Experimentally, the (110) surface of GaP (F-43m) has a surface energy of 1.5 J/m² (single crystal, (110) face, indentation bend fracture). Within revPBE, a (110) slab of GaP (gallium monophosphide) (11.7 Å thick film) (remark: doubtful: it includes the strain energy of another functional's geometry) is found to have a surface energy of 0.65 J/m2.
A (11-20) slab of titanium niobium carbide TiNbC2 in No. 166 (9.3 Å thick film) was studied in DFT (PBEsol), where its surface energy equals 3.73 J/m2.
Within r2SCAN meta-GGA, intermetallic CoNiAl2(100) surface in No. 4 (13.7 Å thick film) (remark: doubtful: it includes the strain energy of another functional's geometry) is found to have a surface energy of 2.00 J/m2.
The (110) surface of TiRuNiAl in P4mm (8.6 Å film) was studied in DFT-LDA (remark: doubtful: it includes the strain energy of another functional's geometry), where its surface energy equals 2.21 J/m2.
A (11-20) slab of indium aluminum arsenide InAlAs2 in No. 156 (6.2 Å thick film) was studied in r2SCAN meta-GGA, where its surface energy equals 0.64 J/m2.
Within PET-MAD-S 1.6 (machine-learned potential), intermetallic TiCu(110) surface in No. 123 (3.7 Å thick film) is found to have a surface energy of 1.87 J/m2.
Within DFT (PBEsol), intermetallic MnFe5(100) surface in No. 12 (3.4 Å thick film) is found to have a surface energy of 3.15 J/m2.
The (11-20) surface of Ni2PAs in P-6m2 (7.0 Å film) was studied in DFT (PBEsol), where its surface energy equals 0.81 J/m2.
As measured, ZrO2 (tetragonal, P42/nmc) has a mean surface energy of 0.9 J/m² (powder, nanostructure, surface enthalpy, nanocrystalline, area from XRD crystallite size, oxide melt solution calorimetry). A (100) slab of ZrO2 (zirconium(IV) oxide) in No. 137 (9.1 Å thick film) was studied in DFT-LDA, where its surface energy equals 1.80 J/m2.
The (11-20) surface of Zn4S3Se in P3m1 (9.6 Å film) was studied in DFT (PBEsol), where its surface energy equals 0.43 J/m2.
In the lab, Bi (phase not stated) shows a mean surface energy of 0.5 J/m² (513 K). The (11-20) surface of rhombohedral Bi in R-3m (11.5 Å film) was studied in PET-OMat-S (machine-learned potential), where its surface energy equals 0.54 J/m2.
Within PBE+D4, HgZnSeTe(11-20) surface in No. 160 (8.8 Å thick film) (remark: doubtful: it includes the strain energy of another functional's geometry) is found to have a surface energy of 0.24 J/m2.
Within DFT-LDA, hexagonal tripotassium antimonide(0001) surface (10.7 Å thick film) (remark: doubtful: it includes the strain energy of another functional's geometry) is found to have a surface energy of 0.24 J/m2.
Within r2SCAN meta-GGA, a (11-20) slab of CuCrS2 (copper chromium disulfide) in No. 160 (6.9 Å thick film) (remark: doubtful: it includes the strain energy of another functional's geometry) is found to have a surface energy of 0.83 J/m2.
cubic scandium(III) nitride(001) surface (13.4 Å thick film) was studied in DFT (PBEsol), where its surface energy equals 1.34 J/m2.
A (11-20) slab of LaLuO3 (lanthanum lutetium oxide) in No. 156 (3.7 Å thick film) was studied in MACE-MPA-0 (machine-learned potential), where its surface energy equals 1.00 J/m2.
Within r2SCAN meta-GGA, the (11-20) surface of Nb2WCN2 in P3m1 (5.9 Å film) (remark: doubtful: it includes the strain energy of another functional's geometry) is found to have a surface energy of 3.28 J/m2.
intermetallic AuGa(100) surface in No. 62 (9.3 Å thick film) was studied in DFT-LDA (remark: doubtful: it includes the strain energy of another functional's geometry), where its surface energy equals 1.15 J/m2.
The (100) surface of Pb3CdTe4 in C2/m (7.3 Å film) was studied in r2SCAN meta-GGA (remark: doubtful: it includes the strain energy of another functional's geometry), where its surface energy equals 0.42 J/m2.
Within DFT-LDA, the (11-20) surface of AgAl6 in R-3 (7.5 Å film) (remark: doubtful: it includes the strain energy of another functional's geometry) is found to have a surface energy of 1.08 J/m2.
Within PW91, intermetallic MnRh(110) surface in No. 221 (4.2 Å thick film) (remark: doubtful: it includes the strain energy of another functional's geometry) is found to have a surface energy of 2.05 J/m2.
Within r2SCAN meta-GGA, B1 magnesium monosulfide(001) surface (13.1 Å thick film) (remark: doubtful: it includes the strain energy of another functional's geometry) is found to have a surface energy of 0.51 J/m2.
Within r2SCAN meta-GGA, intermetallic MoPtNi(100) surface in No. 44 (5.4 Å thick film) (remark: doubtful: it includes the strain energy of another functional's geometry) is found to have a surface energy of 2.43 J/m2.
Within PET-OMat-S (machine-learned potential), hexagonal lanthanum trichloride(0001) surface (8.8 Å thick film) is found to have a surface energy of 0.27 J/m2.
The (001) surface of rutile VO2 in P42/mnm (4.1 Å film) was studied in WC, where its surface energy equals 1.70 J/m2.
In the lab, Be (hcp, P63/mmc) shows a mean surface energy of 1 J/m². The (11-20) surface of Be in P63/mmc (6.8 Å film) was studied in DFT (PBE), where its surface energy equals 2.07 J/m2.
A (010) slab of gallium aluminum phosphide Ga3Al2P5 in No. 8 (3.8 Å thick film) was studied in PBE+D4 (remark: doubtful: it includes the strain energy of another functional's geometry), where its surface energy equals 0.95 J/m2.
Within AM05, a (100) slab of indium gallium antimonide In2GaSb3 in No. 44 (9.0 Å thick film) (remark: doubtful: it includes the strain energy of another functional's geometry) is found to have a surface energy of 0.42 J/m2.
The (100) surface of rutile SnO2 in P42/mnm (9.5 Å film) was studied in SevenNet-0 (machine-learned potential), where its surface energy equals 1.03 J/m2.
Within DFT (PBE), a (111) slab of Fe3Si (triiron silicide) in No. 221 (4.1 Å thick film) is found to have a surface energy of 1.90 J/m2.
Within r2SCAN meta-GGA, Sr2GaSbO6(100) surface in No. 87 (8.3 Å thick film) is found to have a surface energy of 1.37 J/m2.
A (010) slab of AlTaO4 (aluminum orthotantalate) in No. 60 (11.3 Å thick film) was studied in AM05 (remark: doubtful: it includes the strain energy of another functional's geometry), where its surface energy equals 1.39 J/m2.